- gaseous Te(tBu)Cl, name: (tert-butyl)chlorotellurium: ωB97X-D3(BJ) ZPVE 3.357 eV
- amorphous indium gallium zinc oxide with an atomic ratio of In:Ga:Zn = 1:1:4, O atom (bonded to 2 In and 2 Zn; 3.58 Å from the defect) at an O vacancy (charge +2; the missing O was bonded to 2 In and 2 Zn; nearest metals Zn at 2.2 Å, Zn at 2.2 Å, Ga at 2.7 Å, In at 2.8 Å and In at 2.9 Å): LAK on r²SCAN geometries (remark: such values missed their lab check; a learned potential made the glass) ¹⁷O NMR quadrupolar coupling parameter C_Q 1.63 MHz